ZrCdIn2 (P4/mmm, tetragonal) was studied in TM, where its heat of formation equals -0.3 eV/atom. ecandrewsite (zinc metatitanate) was studied in DFT-PBEsol, where its heat of formation equals -2.5 eV/atom. In experiments on it, the formation enthalpy is -309.1 kcal/mol (298 K).